Calculated properties

ordered Cd0.6Hg0.4S0.8Te0.2 [No. 44] by r2SCAN meta-GGA -> lattice parameter a 4.288 Å, cell parameter along the b axis 4.291 Å, unit-cell edge length c 29.77 Å
β′-TiCu4 by DFT (PBEsol) -> lattice parameter a 5.776 Å, unit-cell edge length c 3.649 Å, density ρ 8.239 g/cm^3, mean nearest-neighbour (NN) spacing 2.567 Å, Cu–neighbour distance averaged over the 12 closest atoms 2.581 Å [expt.: a = 5.84, c = 3.62 Å (α, D1a, MoNi4 type)]
Hf3WC4 [C2/m] by r2SCAN meta-GGA -> lattice parameter a 5.587 Å, cell parameter along the b axis 3.226 Å, unit-cell edge length c 10.69 Å, density ρ 13.43 g/cm^3, mean nearest-neighbour (NN) spacing 2.267 Å, Hf–neighbour distance averaged over the 6 closest atoms 2.302 Å
HfNb7C6Si2 [P3m1], P substituting for C (site 2 of 6), 16.7% P by r2SCAN meta-GGA -> lattice parameter a 3.238 Å, unit-cell edge length c 23.61 Å, average distance from the impurity site to the 6 nearest atoms 2.604 Å, relative change in volume per atom 5.168 %